PET-OMAD-S (machine-learned potential) gives trigonal Cd2ZnSeTe2 (P3m1) a formation energy of -0.42 eV per atom. PBE gives monoclinic PdPtSi2 (P2_1/m) a formation energy of -0.62 eV per atom. r²SCAN+D4 gives orthorhombic AlB7Sb8 (Pmm2) (remark: doubtful: it includes the strain energy of another functional's geometry) a formation energy of 0.87 eV per atom. PBE predicts that orthorhombic Pb2ZrSnO6 (Pmm2) has a formation energy of -1.95 eV per atom. PBE gives cubic Mn3ZnN (Pm-3m) (remark: doubtful: it includes the strain energy of another functional's geometry) a formation energy of -0.20 eV per atom. rSCAN predicts that cubic PbHfO3 (Pm-3m) (started as Pmmm) (remark: doubtful: it includes the strain energy of another functional's geometry) has a formation energy of -2.86 eV per atom. r²SCAN predicts that tetragonal LiAuRe2O8 (I-4) has a formation energy of -1.51 eV per atom. WC predicts that orthorhombic TiVO4 (Imm2) (remark: doubtful: it includes the strain energy of another functional's geometry) has a formation energy of -2.69 eV per atom. BLYP predicts that Li2CaSiO4 (I-42m) (remark: doubtful: it includes the strain energy of another functional's geometry) has a formation energy of -2.80 eV per atom. PET-OMat-S (machine-learned potential) gives tetragonal TaVN2 (P4/mmm) a formation energy of -1.02 eV per atom. PET-OMat-S (machine-learned potential) predicts that Ru4GeSi (P-6) has a formation energy of -0.11 eV per atom. PET-OMat-S (machine-learned potential) gives monoclinic Si5Ge7 (C2) a formation energy of 0.18 eV per atom.